Relaxed structures from a DFT study of a neutral Ga atom on Si's site in Br-covered Si(001)-2×1

They can include metastable forms and reference structures, such as a clean host or a free molecule. Learned potentials proposed many of the starting structures, and made any amorphous part.

A slab (Br16GaH32Si223, net moment 1 μB), relaxed in r2SCAN+rVV10 with the first 64 atoms held:
272
Lattice="15.3748 0 0 0 15.3748 0 0 0 32.5" pbc="T T F"
H 1.133 1.922 6
H 2.711 1.922 6
H 4.977 1.922 6
H 6.554 1.922 6
H 8.82 1.922 6
H 10.398 1.922 6
H 12.664 1.922 6
H 14.242 1.922 6
H 1.133 5.766 6
H 2.711 5.766 6
H 4.977 5.766 6
H 6.554 5.766 6
H 8.82 5.766 6
H 10.398 5.766 6
H 12.664 5.766 6
H 14.242 5.766 6
H 1.133 9.609 6
H 2.711 9.609 6
H 4.977 9.609 6
H 6.554 9.609 6
H 8.82 9.609 6
H 10.398 9.609 6
H 12.664 9.609 6
H 14.242 9.609 6
H 1.133 13.453 6
H 2.711 13.453 6
H 4.977 13.453 6
H 6.554 13.453 6
H 8.82 13.453 6
H 10.398 13.453 6
H 12.664 13.453 6
H 14.242 13.453 6
Si 0 1.922 6.968
Si 3.844 1.922 6.968
Si 7.687 1.922 6.968
Si 11.531 1.922 6.968
Si 0 5.766 6.968
Si 3.844 5.766 6.968
Si 7.687 5.766 6.968
Si 11.531 5.766 6.968
Si 0 9.609 6.968
Si 3.844 9.609 6.968
Si 7.687 9.609 6.968
Si 11.531 9.609 6.968
Si 0 13.453 6.968
Si 3.844 13.453 6.968
Si 7.687 13.453 6.968
Si 11.531 13.453 6.968
Si 0 0 8.327
Si 3.844 0 8.327
Si 7.687 0 8.327
Si 11.531 0 8.327
Si 0 3.844 8.327
Si 3.844 3.844 8.327
Si 7.687 3.844 8.327
Si 11.531 3.844 8.327
Si 0 7.687 8.327
Si 3.844 7.687 8.327
Si 7.687 7.687 8.327
Si 11.531 7.687 8.327
Si 0 11.531 8.327
Si 3.844 11.531 8.327
Si 7.687 11.531 8.327
Si 11.531 11.531 8.327
Si 1.922 0 9.682
Si 5.766 0 9.687
Si 9.609 0 9.681
Si 13.453 0 9.687
Si 1.922 3.844 9.682
Si 5.766 3.844 9.687
Si 9.609 3.844 9.681
Si 13.453 3.844 9.687
Si 1.922 7.687 9.682
Si 5.766 7.687 9.687
Si 9.609 7.687 9.681
Si 13.453 7.688 9.687
Si 1.922 11.531 9.682
Si 5.766 11.531 9.687
Si 9.609 11.531 9.681
Si 13.453 11.531 9.687
Si 1.922 1.922 11.038
Si 5.766 1.922 11.048
Si 9.609 1.922 11.037
Si 13.453 1.922 11.047
Si 1.922 5.765 11.038
Si 5.766 5.765 11.048
Si 9.609 5.766 11.037
Si 13.453 5.766 11.048
Si 1.922 9.609 11.038
Si 5.766 9.609 11.048
Si 9.609 9.609 11.037
Si 13.453 9.61 11.048
Si 1.922 13.453 11.038
Si 5.766 13.453 11.048
Si 9.609 13.453 11.037
Si 13.453 13.453 11.047
Si 0.006 1.922 12.402
Si 3.838 1.922 12.401
Si 7.694 1.922 12.401
Si 11.525 1.923 12.401
Si 0.006 5.765 12.402
Si 3.837 5.766 12.401
Si 7.694 5.765 12.401
Si 11.525 5.766 12.401
Si 0.006 9.609 12.402
Si 3.837 9.61 12.401
Si 7.694 9.609 12.401
Si 11.524 9.61 12.401
Si 0.005 13.453 12.401
Si 3.838 13.453 12.401
Si 7.694 13.453 12.401
Si 11.524 13.453 12.401
Si 0.008 0 13.76
Si 3.835 0 13.76
Si 7.699 0 13.76
Si 11.522 0.001 13.759
Si 0.009 3.843 13.761
Si 3.834 3.844 13.761
Si 7.698 3.843 13.761
Si 11.522 3.844 13.76
Si 0.009 7.687 13.76
Si 3.834 7.688 13.76
Si 7.698 7.687 13.76
Si 11.522 7.688 13.76
Si 0.009 11.531 13.761
Si 3.834 11.532 13.76
Si 7.698 11.531 13.76
Si 11.521 11.532 13.76
Si 1.922 0 15.136
Si 5.768 0 15.099
Si 9.611 0.001 15.139
Si 13.451 0.001 15.1
Si 1.921 3.844 15.14
Si 5.766 3.844 15.098
Si 9.61 3.845 15.14
Si 13.452 3.844 15.1
Si 1.921 7.688 15.139
Si 5.766 7.688 15.098
Si 9.61 7.688 15.14
Si 13.452 7.688 15.099
Si 1.921 11.532 15.14
Si 5.766 11.531 15.098
Si 9.61 11.531 15.14
Si 13.452 11.531 15.1
Si 5.766 5.766 16.449
Si 13.452 5.766 16.45
Si 5.766 9.609 16.448
Si 1.92 1.92 16.505
Si 5.767 1.923 16.45
Si 9.612 1.922 16.508
Si 13.451 1.922 16.45
Si 1.92 5.766 16.506
Si 9.611 5.766 16.509
Si 1.92 9.61 16.506
Si 9.611 9.609 16.509
Si 13.452 9.609 16.45
Si 1.92 13.455 16.505
Si 5.767 13.452 16.45
Si 9.613 13.453 16.508
Si 13.451 13.453 16.45
Si 3.873 1.921 17.834
Si 7.66 1.923 17.837
Si 11.562 1.925 17.842
Si 15.343 1.921 17.836
Si 3.873 5.766 17.834
Si 7.658 5.768 17.836
Si 11.563 5.768 17.841
Si 15.343 5.767 17.837
Si 3.873 9.61 17.834
Si 7.657 9.608 17.835
Si 11.562 9.607 17.841
Si 15.343 9.61 17.837
Si 3.873 13.455 17.834
Si 7.661 13.453 17.837
Si 11.561 13.451 17.842
Si 15.344 13.456 17.835
Si 3.887 0 19.196
Si 7.644 0.001 19.198
Si 11.576 0 19.199
Si 15.327 0.001 19.198
Si 3.885 3.843 19.191
Si 7.65 3.846 19.198
Si 11.577 3.848 19.203
Si 15.329 3.842 19.193
Si 3.887 7.688 19.194
Si 7.645 7.688 19.199
Si 11.576 7.687 19.204
Si 15.327 7.689 19.197
Si 3.885 11.532 19.192
Si 7.65 11.529 19.198
Si 11.578 11.527 19.203
Si 15.33 11.536 19.192
Si 1.921 0.001 20.462
Si 9.609 0 20.463
Si 1.919 3.845 20.459
Si 9.612 3.858 20.472
Si 1.92 7.689 20.459
Si 9.608 7.686 20.468
Si 1.919 11.532 20.459
Si 9.612 11.517 20.472
Si 5.765 0.001 20.644
Si 5.766 3.84 20.631
Si 13.458 3.846 20.648
Si 5.764 7.688 20.639
Si 5.767 11.537 20.631
Si 13.46 11.532 20.647
Si 13.451 0.001 20.651
Si 13.455 7.689 20.652
Si 1.921 1.924 21.787
Si 9.61 1.928 21.789
Si 1.918 5.766 21.786
Si 9.601 5.778 21.819
Si 1.919 9.611 21.786
Si 9.605 9.594 21.818
Si 9.611 13.447 21.789
Si 1.921 13.453 21.787
Si 5.762 1.926 22.039
Si 13.45 1.926 22.043
Si 5.769 5.759 22.029
Si 13.457 5.764 22.044
Si 5.771 9.618 22.03
Si 13.46 9.615 22.043
Si 5.763 13.451 22.039
Si 13.451 13.453 22.043
Si 0.096 1.924 23.278
Si 3.744 1.925 23.279
Si 7.782 1.929 23.271
Si 11.431 1.932 23.286
Si 0.101 5.774 23.288
Si 3.752 5.759 23.259
Si 7.761 5.789 23.282
Si 11.449 5.789 23.293
Si 0.102 9.603 23.288
Si 3.753 9.618 23.26
Si 7.765 9.593 23.279
Si 11.452 9.592 23.292
Si 7.783 13.448 23.27
Si 11.432 13.447 23.286
Si 0.097 13.453 23.278
Si 3.745 13.452 23.279
Si 0.715 0.001 24.487
Si 3.128 0.001 24.487
Si 8.407 0.002 24.492
Si 10.818 0.003 24.491
Si 0.713 3.846 24.488
Si 3.126 3.849 24.488
Si 8.404 3.864 24.492
Si 10.817 3.863 24.494
Si 0.757 7.688 24.502
Si 3.168 7.688 24.463
Si 0.714 11.53 24.488
Si 3.127 11.528 24.489
Si 8.406 11.515 24.494
Si 10.818 11.517 24.494
Si 10.905 7.692 24.563
Ga 8.472 7.685 24.694
Br 3.991 7.688 26.519
Br 3.863 0.001 26.582
Br 7.667 0.002 26.583
Br 11.55 0 26.587
Br 15.36 0.001 26.584
Br 7.658 3.841 26.578
Br 11.521 3.848 26.599
Br 15.336 3.844 26.576
Br 3.851 3.852 26.586
Br 0.172 7.688 26.642
Br 11.897 7.689 26.554
Br 3.851 11.525 26.587
Br 7.657 11.541 26.578
Br 11.522 11.528 26.599
Br 15.337 11.531 26.577
Br 7.741 7.695 26.883

A slab (Br16GaH32Si223, net moment 1 μB), relaxed in r2SCAN+rVV10 with the first 64 atoms held:
272
Lattice="15.3748 0 0 0 15.3748 0 0 0 32.5" pbc="T T F"
H 1.133 1.922 6
H 2.711 1.922 6
H 4.977 1.922 6
H 6.554 1.922 6
H 8.82 1.922 6
H 10.398 1.922 6
H 12.664 1.922 6
H 14.242 1.922 6
H 1.133 5.766 6
H 2.711 5.766 6
H 4.977 5.766 6
H 6.554 5.766 6
H 8.82 5.766 6
H 10.398 5.766 6
H 12.664 5.766 6
H 14.242 5.766 6
H 1.133 9.609 6
H 2.711 9.609 6
H 4.977 9.609 6
H 6.554 9.609 6
H 8.82 9.609 6
H 10.398 9.609 6
H 12.664 9.609 6
H 14.242 9.609 6
H 1.133 13.453 6
H 2.711 13.453 6
H 4.977 13.453 6
H 6.554 13.453 6
H 8.82 13.453 6
H 10.398 13.453 6
H 12.664 13.453 6
H 14.242 13.453 6
Si 0 1.922 6.968
Si 3.844 1.922 6.968
Si 7.687 1.922 6.968
Si 11.531 1.922 6.968
Si 0 5.766 6.968
Si 3.844 5.766 6.968
Si 7.687 5.766 6.968
Si 11.531 5.766 6.968
Si 0 9.609 6.968
Si 3.844 9.609 6.968
Si 7.687 9.609 6.968
Si 11.531 9.609 6.968
Si 0 13.453 6.968
Si 3.844 13.453 6.968
Si 7.687 13.453 6.968
Si 11.531 13.453 6.968
Si 0 0 8.327
Si 3.844 0 8.327
Si 7.687 0 8.327
Si 11.531 0 8.327
Si 0 3.844 8.327
Si 3.844 3.844 8.327
Si 7.687 3.844 8.327
Si 11.531 3.844 8.327
Si 0 7.687 8.327
Si 3.844 7.687 8.327
Si 7.687 7.687 8.327
Si 11.531 7.687 8.327
Si 0 11.531 8.327
Si 3.844 11.531 8.327
Si 7.687 11.531 8.327
Si 11.531 11.531 8.327
Si 1.922 0 9.681
Si 5.766 0 9.687
Si 9.609 0 9.681
Si 13.453 0 9.687
Si 1.922 3.844 9.682
Si 5.766 3.844 9.687
Si 9.609 3.844 9.681
Si 13.453 3.844 9.687
Si 1.922 7.688 9.682
Si 5.766 7.687 9.687
Si 9.609 7.688 9.681
Si 13.453 7.688 9.687
Si 1.922 11.531 9.681
Si 5.766 11.531 9.687
Si 9.609 11.531 9.681
Si 13.453 11.531 9.687
Si 1.922 1.921 11.038
Si 5.766 1.922 11.048
Si 9.609 1.922 11.037
Si 13.453 1.922 11.048
Si 1.922 5.766 11.037
Si 5.766 5.765 11.048
Si 9.609 5.766 11.037
Si 13.453 5.766 11.048
Si 1.922 9.61 11.038
Si 5.766 9.609 11.048
Si 9.609 9.609 11.037
Si 13.453 9.61 11.048
Si 1.923 13.453 11.036
Si 5.766 13.453 11.048
Si 9.609 13.453 11.036
Si 13.452 13.453 11.047
Si 0.006 1.921 12.402
Si 3.838 1.922 12.402
Si 7.694 1.922 12.402
Si 11.524 1.923 12.401
Si 0.006 5.766 12.401
Si 3.838 5.766 12.402
Si 7.694 5.765 12.402
Si 11.524 5.766 12.401
Si 0.006 9.61 12.402
Si 3.838 9.61 12.402
Si 7.694 9.609 12.402
Si 11.524 9.61 12.401
Si 0.007 13.453 12.398
Si 3.839 13.453 12.402
Si 7.694 13.453 12.402
Si 11.523 13.454 12.4
Si 3.835 0 13.761
Si 7.698 -0.001 13.761
Si 11.52 0 13.759
Si 0.009 3.844 13.759
Si 3.834 3.844 13.761
Si 7.698 3.843 13.761
Si 11.521 3.844 13.76
Si 0.01 7.688 13.759
Si 3.834 7.688 13.761
Si 7.698 7.687 13.761
Si 11.521 7.688 13.76
Si 0.01 11.534 13.759
Si 3.835 11.532 13.761
Si 7.698 11.531 13.761
Si 11.521 11.532 13.759
Si 0.01 15.372 13.758
Si 5.767 0 15.1
Si 9.61 0.001 15.141
Si 1.921 3.844 15.139
Si 5.766 3.845 15.099
Si 9.61 3.845 15.141
Si 13.453 3.844 15.097
Si 1.921 7.688 15.139
Si 5.766 7.687 15.099
Si 9.61 7.687 15.141
Si 13.452 7.688 15.097
Si 1.922 11.534 15.139
Si 5.767 11.531 15.101
Si 9.61 11.531 15.141
Si 13.452 11.535 15.096
Si 1.922 15.373 15.138
Si 13.453 15.372 15.095
Si 13.454 1.919 16.442
Si 13.452 5.767 16.447
Si 13.453 9.613 16.444
Si 1.919 1.92 16.504
Si 5.767 1.923 16.45
Si 9.611 1.923 16.509
Si 1.92 5.766 16.506
Si 5.766 5.766 16.451
Si 9.611 5.766 16.509
Si 1.919 9.613 16.503
Si 5.767 9.608 16.451
Si 9.61 9.609 16.509
Si 1.925 13.454 16.51
Si 5.768 13.453 16.453
Si 9.612 13.453 16.509
Si 13.451 13.453 16.451
Si 3.87 1.922 17.831
Si 7.658 1.928 17.839
Si 11.568 1.921 17.832
Si 15.341 1.922 17.833
Si 3.873 5.767 17.835
Si 7.658 5.766 17.838
Si 11.564 5.766 17.839
Si 15.342 5.767 17.835
Si 3.871 9.613 17.831
Si 7.658 9.604 17.84
Si 11.566 9.61 17.835
Si 15.341 9.613 17.833
Si 3.879 13.454 17.844
Si 7.66 13.454 17.841
Si 11.561 13.453 17.844
Si 15.345 13.454 17.835
Si 3.892 0.006 19.2
Si 7.647 0.004 19.198
Si 11.577 0.004 19.198
Si 15.331 0.001 19.194
Si 3.884 3.841 19.19
Si 7.646 3.848 19.205
Si 11.581 3.839 19.191
Si 15.325 3.843 19.192
Si 3.884 7.694 19.19
Si 7.645 7.683 19.206
Si 11.578 7.691 19.195
Si 15.324 7.692 19.192
Si 3.892 11.528 19.201
Si 7.647 11.528 19.199
Si 11.576 11.527 19.2
Si 15.33 11.534 19.194
Si 1.922 0.003 20.46
Si 9.611 0.01 20.467
Si 1.915 3.845 20.454
Si 9.622 3.857 20.458
Si 1.914 7.69 20.454
Si 9.618 7.671 20.464
Si 1.921 11.532 20.46
Si 9.61 11.519 20.47
Si 5.773 0.011 20.649
Si 13.456 0.002 20.646
Si 13.453 3.85 20.648
Si 5.756 3.858 20.636
Si 5.755 7.68 20.637
Si 13.453 7.686 20.648
Si 13.456 11.532 20.646
Si 5.773 11.524 20.65
Si 1.922 1.926 21.785
Si 9.613 1.939 21.795
Si 1.888 5.768 21.779
Si 9.607 5.758 21.803
Si 1.92 9.609 21.786
Si 9.611 9.589 21.8
Si 1.924 13.455 21.786
Si 9.614 13.453 21.783
Si 5.775 1.94 22.044
Si 13.461 1.925 22.037
Si 5.737 5.767 22.037
Si 5.777 9.595 22.048
Si 13.459 9.611 22.039
Si 5.763 13.455 22.037
Si 13.455 13.455 22.039
Si 13.453 5.769 22.052
Si 3.72 5.769 23.233
Si 0.101 1.928 23.283
Si 3.75 1.926 23.27
Si 11.446 1.929 23.28
Si 7.793 1.956 23.291
Si 0.089 5.768 23.293
Ga 7.733 5.779 23.312
Si 11.436 5.77 23.273
Si 0.1 9.606 23.284
Si 3.75 9.61 23.269
Si 7.793 9.584 23.3
Si 11.444 9.606 23.282
Si 0.099 13.455 23.277
Si 3.747 13.455 23.28
Si 7.785 13.459 23.263
Si 11.436 13.455 23.281
Si 0.716 0.003 24.486
Si 3.129 0.007 24.486
Si 8.414 0.008 24.486
Si 10.824 0.008 24.491
Si 0.731 3.846 24.498
Si 10.865 3.849 24.513
Si 3.14 3.855 24.467
Si 0.732 7.689 24.499
Si 3.141 7.682 24.467
Si 10.853 7.69 24.516
Si 0.716 11.532 24.486
Si 3.129 11.529 24.486
Si 8.411 11.536 24.488
Si 10.821 11.529 24.492
Si 8.466 3.84 24.584
Si 8.453 7.696 24.601
Br 3.946 3.859 26.537
Br 3.953 7.676 26.535
Br 3.856 0.007 26.585
Br 11.541 0 26.592
Br 15.35 0 26.58
Br 0.059 3.841 26.614
Br 11.688 3.842 26.576
Br 0.064 7.694 26.617
Br 11.692 7.684 26.573
Br 3.854 11.527 26.585
Br 11.539 11.528 26.593
Br 15.349 11.536 26.58
Br 7.662 11.568 26.576
Br 7.664 15.366 26.574
Br 7.807 3.772 26.705
Br 7.815 7.795 26.728

A slab (Br16GaH32Si223, net moment 1 μB), relaxed in r2SCAN+rVV10 with the first 64 atoms held:
272
Lattice="15.3748 0 0 0 15.3748 0 0 0 32.5" pbc="T T F"
H 1.133 1.922 6
H 2.711 1.922 6
H 4.977 1.922 6
H 6.554 1.922 6
H 8.82 1.922 6
H 10.398 1.922 6
H 12.664 1.922 6
H 14.242 1.922 6
H 1.133 5.766 6
H 2.711 5.766 6
H 4.977 5.766 6
H 6.554 5.766 6
H 8.82 5.766 6
H 10.398 5.766 6
H 12.664 5.766 6
H 14.242 5.766 6
H 1.133 9.609 6
H 2.711 9.609 6
H 4.977 9.609 6
H 6.554 9.609 6
H 8.82 9.609 6
H 10.398 9.609 6
H 12.664 9.609 6
H 14.242 9.609 6
H 1.133 13.453 6
H 2.711 13.453 6
H 4.977 13.453 6
H 6.554 13.453 6
H 8.82 13.453 6
H 10.398 13.453 6
H 12.664 13.453 6
H 14.242 13.453 6
Si 0 1.922 6.968
Si 3.844 1.922 6.968
Si 7.687 1.922 6.968
Si 11.531 1.922 6.968
Si 0 5.766 6.968
Si 3.844 5.766 6.968
Si 7.687 5.766 6.968
Si 11.531 5.766 6.968
Si 0 9.609 6.968
Si 3.844 9.609 6.968
Si 7.687 9.609 6.968
Si 11.531 9.609 6.968
Si 0 13.453 6.968
Si 3.844 13.453 6.968
Si 7.687 13.453 6.968
Si 11.531 13.453 6.968
Si 0 0 8.327
Si 3.844 0 8.327
Si 7.687 0 8.327
Si 11.531 0 8.327
Si 0 3.844 8.327
Si 3.844 3.844 8.327
Si 7.687 3.844 8.327
Si 11.531 3.844 8.327
Si 0 7.687 8.327
Si 3.844 7.687 8.327
Si 7.687 7.687 8.327
Si 11.531 7.687 8.327
Si 0 11.531 8.327
Si 3.844 11.531 8.327
Si 7.687 11.531 8.327
Si 11.531 11.531 8.327
Si 1.922 0 9.682
Si 5.766 0 9.687
Si 9.609 0 9.682
Si 13.453 0.001 9.686
Si 1.922 3.844 9.682
Si 5.766 3.844 9.687
Si 9.609 3.844 9.682
Si 13.453 3.844 9.687
Si 1.922 7.687 9.682
Si 5.765 7.687 9.687
Si 9.609 7.688 9.682
Si 13.453 7.687 9.687
Si 1.922 11.531 9.682
Si 5.765 11.531 9.687
Si 9.609 11.531 9.682
Si 13.453 11.53 9.687
Si 1.922 1.922 11.038
Si 5.766 1.922 11.048
Si 9.609 1.922 11.038
Si 13.453 1.922 11.048
Si 1.922 5.766 11.038
Si 5.766 5.766 11.048
Si 9.609 5.766 11.037
Si 13.453 5.766 11.047
Si 1.922 9.609 11.038
Si 5.766 9.609 11.048
Si 9.609 9.609 11.038
Si 13.453 9.609 11.048
Si 1.922 13.453 11.037
Si 5.766 13.453 11.047
Si 9.609 13.453 11.037
Si 13.453 13.453 11.044
Si 0.006 1.922 12.402
Si 3.838 1.922 12.402
Si 7.693 1.922 12.402
Si 11.525 1.922 12.402
Si 0.006 5.765 12.401
Si 3.838 5.766 12.401
Si 7.694 5.765 12.401
Si 11.525 5.766 12.401
Si 0.006 9.609 12.402
Si 3.838 9.609 12.402
Si 7.693 9.609 12.401
Si 11.525 9.609 12.402
Si 0.004 13.453 12.399
Si 3.838 13.453 12.401
Si 7.693 13.453 12.401
Si 11.527 13.453 12.399
Si 0.007 -0.002 13.758
Si 3.834 0 13.76
Si 7.697 -0.001 13.76
Si 0.009 3.844 13.76
Si 3.833 3.844 13.761
Si 7.698 3.843 13.761
Si 11.522 3.844 13.76
Si 0.009 7.687 13.76
Si 3.833 7.688 13.761
Si 7.698 7.687 13.761
Si 11.522 7.687 13.76
Si 0.007 11.533 13.758
Si 3.834 11.532 13.76
Si 7.697 11.531 13.76
Si 11.524 11.533 13.758
Si 11.524 15.373 13.758
Si 5.766 0 15.1
Si 13.453 0.001 15.1
Si 1.921 3.845 15.138
Si 5.766 3.845 15.098
Si 9.611 3.844 15.138
Si 13.453 3.845 15.099
Si 1.92 7.687 15.138
Si 5.765 7.686 15.098
Si 9.61 7.686 15.138
Si 13.453 7.686 15.099
Si 1.919 11.534 15.135
Si 5.765 11.531 15.1
Si 9.611 11.533 15.135
Si 13.453 11.53 15.1
Si 1.92 15.373 15.136
Si 9.612 15.371 15.135
Si 13.453 13.453 16.449
Si 1.916 1.92 16.501
Si 5.766 1.924 16.451
Si 9.616 1.918 16.499
Si 13.453 1.923 16.451
Si 1.921 5.766 16.508
Si 5.765 5.766 16.453
Si 9.609 5.765 16.508
Si 13.453 5.765 16.452
Si 1.915 9.613 16.499
Si 5.765 9.607 16.451
Si 9.615 9.611 16.5
Si 13.453 9.608 16.451
Si 1.922 13.454 16.507
Si 5.765 13.453 16.455
Si 9.609 13.452 16.507
Si 3.865 1.922 17.828
Si 7.667 1.919 17.826
Si 11.562 1.924 17.838
Si 15.344 1.926 17.838
Si 3.872 5.767 17.837
Si 7.659 5.764 17.837
Si 11.561 5.764 17.839
Si 15.344 5.767 17.839
Si 3.864 9.612 17.826
Si 7.666 9.608 17.827
Si 11.561 9.605 17.838
Si 15.344 9.607 17.838
Si 3.873 13.454 17.842
Si 7.658 13.452 17.842
Si 11.56 13.452 17.836
Si 15.345 13.454 17.836
Si 3.888 0.007 19.2
Si 7.643 0.005 19.2
Si 11.575 -0.001 19.194
Si 15.331 0.002 19.194
Si 3.89 3.839 19.196
Si 7.642 3.834 19.194
Si 11.573 3.844 19.201
Si 15.334 3.847 19.202
Si 3.889 7.697 19.194
Si 7.641 7.692 19.196
Si 11.572 7.684 19.202
Si 15.333 7.687 19.201
Si 3.887 11.526 19.2
Si 7.643 11.524 19.2
Si 11.574 11.529 19.194
Si 15.331 11.532 19.194
Si 1.92 0.008 20.465
Si 9.611 0.003 20.464
Si 1.925 3.857 20.47
Si 9.607 3.852 20.469
Si 1.924 7.679 20.469
Si 9.606 7.674 20.47
Si 1.92 11.527 20.464
Si 9.611 11.523 20.465
Si 5.766 0.007 20.648
Si 5.767 3.841 20.616
Si 13.453 3.846 20.647
Si 5.764 7.689 20.616
Si 13.453 7.685 20.647
Si 5.765 11.523 20.648
Si 13.453 11.533 20.64
Si 13.453 15.373 20.64
Si 1.92 1.932 21.794
Si 9.612 1.927 21.794
Si 1.917 5.769 21.822
Si 9.614 5.762 21.822
Si 1.919 9.604 21.794
Si 9.61 9.599 21.794
Si 1.921 13.455 21.785
Si 9.609 13.45 21.785
Si 5.767 1.941 22.045
Si 13.454 1.917 22.031
Si 13.453 5.765 22.045
Si 5.764 9.59 22.044
Si 13.452 9.614 22.031
Si 5.765 13.453 22.04
Si 13.453 13.453 22.035
Ga 5.765 5.766 22.099
Si 0.088 1.923 23.279
Si 3.744 1.944 23.285
Si 7.789 1.942 23.285
Si 11.445 1.921 23.279
Si 0.08 5.766 23.291
Si 3.726 5.768 23.318
Si 7.805 5.762 23.318
Si 11.451 5.764 23.291
Si 0.086 9.61 23.279
Si 3.742 9.589 23.285
Si 7.786 9.586 23.285
Si 11.443 9.608 23.279
Si 0.096 13.454 23.276
Si 3.746 13.454 23.274
Si 7.785 13.451 23.274
Si 11.434 13.452 23.276
Si 0.713 0.001 24.486
Si 3.127 0.008 24.483
Si 8.406 0.005 24.483
Si 10.819 0 24.486
Si 0.682 3.838 24.508
Si 10.852 3.836 24.508
Si 3.085 3.854 24.519
Si 8.449 3.851 24.519
Si 0.679 7.695 24.508
Si 3.081 7.68 24.519
Si 8.446 7.677 24.518
Si 10.849 7.692 24.508
Si 0.712 11.531 24.486
Si 3.125 11.525 24.483
Si 8.404 11.523 24.483
Si 10.818 11.529 24.486
Br 15.359 -0.001 26.583
Br 3.831 3.828 26.612
Br 7.703 3.828 26.612
Br 11.59 3.834 26.602
Br 15.32 3.839 26.602
Br 3.828 7.702 26.612
Br 7.7 7.703 26.611
Br 11.585 7.691 26.602
Br 15.316 7.696 26.602
Br 3.859 11.536 26.578
Br 7.67 11.537 26.578
Br 11.547 11.532 26.583
Br 15.357 11.537 26.583
Br 3.861 15.368 26.578
Br 7.672 15.369 26.578
Br 11.549 15.369 26.583
